{"formula": "orthorhombic Au3Na4", "sg": "Cmmm, orthorhombic", "case": "-0.5% (001) biaxial strain", "xc": "DFT (PBEsol)", "longest distance from Au to its first shell of neighbours [Å]": 3.058, "strain normal to the (001) plane [%]": 0.137}